DFT results

| crystal | space group | method | result |
|---|---|---|---|
| palladium phosphide sulfide | Pbcn | r²SCAN+rVV10 | m_dh* 7.0 m_e; effective density of states in the valence band at room temperature 4.7e+20 per cm³; energy separation ΔE to the next valence band 0.00 eV |
| antimony trisulfide | P-1 | r²SCAN+rVV10 | m_dh* 2.0 m_e; effective density of states in the valence band at room temperature 7e+19 per cm³; energy separation ΔE to the next valence band 0.14 eV |
| ZnSb4(NH3)6S7 | P-1 | r²SCAN+rVV10 | m_dh* 6.9 m_e; effective density of states in the valence band at room temperature 4.5e+20 per cm³; energy separation ΔE to the next valence band 0.01 eV |
| NaI·2H2O | P-1 | r²SCAN+rVV10 | m_dh* 14 m_e; effective density of states in the valence band at room temperature 1.3e+21 per cm³; energy separation ΔE to the next valence band 0.08 eV |
| CdNiCl4 | C2/m | r²SCAN+U+rVV10 | m_dh* 4.7 m_e; effective density of states in the valence band at room temperature 2.6e+20 per cm³; energy separation to the next valence band of the same spin 0.01 eV |
| LiPdPaS3 | Cmcm | r²SCAN+rVV10 | m_dh* 2.9 m_e; effective density of states in the valence band at room temperature 1.3e+20 per cm³; energy separation ΔE to the next valence band 0.05 eV |
| BiBrCl2 | Cm | r²SCAN+rVV10 | m_dh* 3.1 m_e; effective density of states in the valence band at room temperature 1.4e+20 per cm³; energy separation ΔE to the next valence band 0.05 eV |
| C13H8Cu2N2O5 | C2/c | r²SCAN+rVV10 | m_dh* 14 m_e; effective density of states in the valence band at room temperature 1.3e+21 per cm³; energy separation ΔE to the next valence band 0.00 eV |
| SrYBr5 | P2_1/m | r²SCAN+rVV10 | m_dh* 5.0 m_e; effective density of states in the valence band at room temperature 2.8e+20 per cm³; energy separation ΔE to the next valence band 0.16 eV |
| iridium tetrafluoride | P2_1/c | r²SCAN+rVV10 | m_dh* 20 m_e; effective density of states in the valence band at room temperature 2.3e+21 per cm³; energy separation to the next valence band of the same spin 0.00 eV |
| C4H2O4Pb | P2_1/c | r²SCAN+rVV10 | m_dh* 5.2 m_e; effective density of states in the valence band at room temperature 3e+20 per cm³; energy separation ΔE to the next valence band 0.00 eV |
| Pd(SO4)2·2H2O | P2_1/c | r²SCAN+rVV10 | m_dh* 17 m_e; effective density of states in the valence band at room temperature 1.8e+21 per cm³; energy separation ΔE to the next valence band 0.00 eV |
| C6H6N4O3Pb | P2_1/c | r²SCAN+rVV10 | m_dh* 3.3 m_e; effective density of states in the valence band at room temperature 1.5e+20 per cm³; energy separation ΔE to the next valence band 0.16 eV |
| C4H8AgNO2S | P212121 | r²SCAN+rVV10 | m_dh* 3.4 m_e; effective density of states in the valence band at room temperature 1.6e+20 per cm³; energy separation ΔE to the next valence band 0.00 eV |
| NiGeS3 | Amm2 | r²SCAN+rVV10 | m_dh* 1.9 m_e; effective density of states in the valence band at room temperature 6.5e+19 per cm³; energy separation ΔE to the next valence band 0.36 eV |
| HfSe2S | P2_1/m | r²SCAN+rVV10 | m_dh* 2.8 m_e; effective density of states in the valence band at room temperature 1.2e+20 per cm³; energy separation ΔE to the next valence band 0.02 eV |
| Ge3(BF4)F5 | P2_1/c | r²SCAN+rVV10 | m_dh* 7.3 m_e; effective density of states in the valence band at room temperature 4.9e+20 per cm³; energy separation ΔE to the next valence band 0.00 eV |
| CePdCl6 | P-1 | r²SCAN+rVV10 | m_dh* 6.9 m_e; effective density of states in the valence band at room temperature 4.5e+20 per cm³; energy separation ΔE to the next valence band 0.41 eV |
| ThSe2Cl2 | C2/m | r²SCAN+rVV10 | m_dh* 5.1 m_e; effective density of states in the valence band at room temperature 2.9e+20 per cm³; energy separation ΔE to the next valence band 0.58 eV |
| Bi2S2BrCl | Pmm2 | r²SCAN+rVV10 | m_dh* 1.7 m_e; effective density of states in the valence band at room temperature 5.7e+19 per cm³; energy separation ΔE to the next valence band 0.26 eV |
| C2H8AgClN2O4 | P2_1/c | r²SCAN+rVV10 | m_dh* 3.6 m_e; effective density of states in the valence band at room temperature 1.7e+20 per cm³; energy separation ΔE to the next valence band 0.12 eV |
| W4PCl11 | P1 | r²SCAN+U+rVV10 | m_dh* 5.6 m_e; effective density of states in the valence band at room temperature 3.3e+20 per cm³; energy separation to the next valence band of the same spin 0.01 eV |
| LiH2SeI | Pmma | r²SCAN+rVV10 | m_dh* 2.0 m_e; effective density of states in the valence band at room temperature 7.1e+19 per cm³; energy separation ΔE to the next valence band 0.00 eV |
| calcium amidoborane | C2 | r²SCAN+rVV10 | m_dh* 2.6 m_e; effective density of states in the valence band at room temperature 1.1e+20 per cm³; energy separation ΔE to the next valence band 0.46 eV |